When a two-dimensional crystal of AgHS (space group Aem2, No. 39) (thickness of 2 layers) is calculated with MGGAC, the conduction band minimum below the vacuum level is 3.6 eV.
When In7P2As2Sb3 (space group P1, No. 1) is calculated with r²SCAN, the lattice parameter along the a axis is 4.419 angstrom, the cell parameter along the b axis is 9.834 angstrom and the c-axis length is 10.81 angstrom.
We ran HSE on Li4TeSeO8 (space group P2221, No. 17) and found that its computed energy gap is 3.9 eV.
We ran r²SCAN on NiCo3B4 (space group Cm, No. 8) and found that its volume per atom is 8 Å³/atom.
We ran AM05 on ZnAg2GeSe4 (space group I-4, No. 82) and found that its computed electronic gap between occupied and empty levels is 0.345 eV.
We ran r²SCAN+rVV10 on S substituting for O in Fe3AuO (space group Cmcm) (1 in 6) (remark: doubtful: it includes the strain energy of another functional's geometry) and found that its substitutional energy is 2.5 eV.
When substitutional Nb on the Ti site (NbTi) in C11b PdTi2 (1 out of 18) is calculated with HSE, the substitutional energy is 0.5 eV.
When Cd4Al15GeAs16S4 (space group R3m) is calculated with HSEsol, the computed electronic gap between occupied and empty levels is 0.000 eV.
We ran GGA-PBEsol on Al2Ta3W3 (space group Pmm2, No. 25) and found that its formation energy is -0.1 eV atom⁻¹.
When Pd2Ba3Ge4 (space group C2/m, No. 12) is calculated with r²SCAN, the formation energy is -0.7 eV atom⁻¹.
We ran HSE on a neutral vacant Sb site (VSb) (site 4 of 4) in Ga6InAs3Sb4 (space group Imm2, No. 44) (28 atoms per supercell, pure elements as reference) (remark: doubtful: it includes the strain energy of another functional's geometry) and found that its ΔEf is 3.2 eV.
When Li3NaC4N4 (space group Pm, No. 6) is calculated with HSE, the computed energy gap is 7.3 eV.